Simulation summary

- tetragonal Tl₂MnBr₂Cl₄ (I4/mmm, No. 139): vdW-DF-cx (remark: doubtful: it includes the strain energy of another functional's geometry) ΔH_mix relative to Tl₂MnBr₆ (Fm3̄m) and Tl₂MnCl₆ (Fm3̄m) 1.767 meV atom⁻¹